First-principles data

## DyCu4Ag (F-43m, No. 216)
PBEsol results
volume: 14.4 Å³ per atom